DFT results

r2SCAN+rVV10 predicts that Ni1 Si1 Ta1 in R-3m has a formation energy of -0.19 eV atom⁻¹. r2SCAN gives Pt substituting for Pd (site 1 of 2) in MgPd2Cu in I4/mmm (1 in 16) an electronic density of states near the Fermi level (within about 0.4 eV) of 0.230 states/eV per atom. r2SCAN gives C15 Hf16 N1 Zr4 in Cm an a-axis lattice constant of 14.77 Å, a unit-cell edge length b of 9.222 Å and a c-axis length of 10.44 Å. HSE06 gives Al2 B2 P3 Sb1 in R3m a computed minimum direct energy gap of 1.493 eV and a directionally averaged hole effective mass (harmonic mean) of 0.302 m₀.